Calculated properties

Compound; Case; Method; Remark; Result
substitutional Cl on the Al site at the NiAl(110)/Ru(0001) coincidence interface; substituting for Al 0.7 Å from the interface plane, one solute atom per 0.93 nm², matched at 8:15 surface cells, rotated by 30°, Ru strained by -0.2% and -2.2%; DFT-r2SCAN; "not checked against measurements; an idealized interface, with no sites tried inside the Ru"; impurity segregation energy with respect to a substitutional lattice site in bulk NiAl (negative if bound) -0.67 eV
Zr-for-Al substitution at the Σ5 (310)[001] symmetric tilt grain boundary in NiAl of CsCl type; 0.78 nm² per solute atom; DFT-r2SCAN; not checked against measurements; min E_seg vs. substitutional solute in bulk NiAl (E_seg < 0: segregation favored) -0.99 eV
Ti substituting for Al at the coincidence interface of NiAl(110) with O-terminated α-quartz SiO2(0001); one solute atom per 1.74 nm², matched at 15:8 surface cells, rotated by 30°, SiO2 strained by 2.9% and 0.8%; DFT-PBEsol; "not checked against measurements; an idealized interface, with no sites tried inside the SiO2; the partner has distorted"; min E_seg vs. substitutional solute in bulk NiAl (E_seg < 0: segregation favored) -0.87 eV
P substituting for Ni at the coincidence interface of NiAl(110) with Ta-terminated WC-type TaN(0001); solute substitution for Ni at a distance of 1.1 Å from the interface plane, one solute per 1.51 nm², 13:20 surface-cell coincidence, 16.1° rotation, strain on TaN 1.5% and -0.6%; DFT-r2SCAN; "not checked against measurements; an idealized interface, with no sites tried inside the TaN"; impurity segregation energy with respect to a substitutional lattice site in bulk NiAl (negative if bound) -1.57 eV
Si substituting for Ni at the coincidence interface of NiAl(110) with Si-terminated 3C-SiC(111); substituting on the most open Ni site, one solute atom per 1.16 nm², matched at 10:14 surface cells, rotated by 10.9°, SiC strained by 1.4% and -0.6%; DFT-r2SCAN; "not checked against measurements; an idealized interface, with no sites tried inside the SiC"; impurity segregation energy with respect to a substitutional lattice site in bulk NiAl (negative if bound) -0.47 eV
Cl substituting for Ni at the coincidence interface of NiAl(110) with two sheets of graphene; a single solute atom per 1.04 nm², 9:20 in-plane cell ratio, misoriented by 30°, graphene strained 0.8%/-1.2%; r²SCAN+rVV10; "not checked against measurements; an idealized interface, with no sites tried inside the graphene; the solute relaxes over 1 Å off that site"; min E_seg vs. substitutional solute in bulk NiAl (E_seg < 0: segregation favored) -4.32 eV
Cl substituting for Al at the metastable form of the coincidence interface of NiAl(110) with N-terminated wurtzite AlN(000-1); solute substitution for Al at a distance of 1.7 Å from the interface plane, one solute per 0.93 nm², 8:11 surface-cell coincidence, 12.4° rotation, strain on AlN 3.7% and -2.7%; DFT-r2SCAN; "not checked against measurements; an idealized interface, with no sites tried inside the AlN; the clean interface may be only metastable; the solute relaxes over 1 Å off that site"; impurity segregation energy with respect to a substitutional lattice site in bulk NiAl (negative if bound) -2.06 eV